{"formula": "1L α-In2Se3", "case": "at +1% biaxial strain, in a form with sixfold metals and the middle anion moved towards a lower metal, on the polar form's lattice", "xc": "r2SCAN+rVV10", "remark": "not checked against measurements", "energy relative to the polar phase [meV per 5-atom cell]": 35.25}
{"formula": "an α-In2Se3-type monolayer of In2S3", "case": "at -4% biaxial strain, in a form with sixfold metals and the middle anion centred (AbCaB), on the polar form's lattice", "xc": "r2SCAN+rVV10", "remark": "not checked against measurements", "energy relative to the polar phase [meV per 5-atom cell]": -136.80}
{"formula": "Ga2S3 analogue of monolayer α-In2Se3", "case": "at +1% biaxial strain, in a form with sixfold metals and the middle anion centred (AbCaB), on the polar form's lattice", "xc": "DFT-LDA", "remark": "not checked against measurements", "energy relative to the polar phase [meV per 5-atom cell]": 368.67}
{"formula": "Ga2Se3 analogue of monolayer α-In2Se3", "case": "at +2% biaxial strain, in a form with sixfold metals and the middle anion centred (AbCaB), on the polar form's lattice", "xc": "DFT-LDA", "remark": "not checked against measurements", "energy relative to the polar phase [meV per 5-atom cell]": 426.24}